First-principles data

We ran r2SCAN on BiNbO4 in P-1 and found that its formation energy from the elements is -2.30 eV/atom.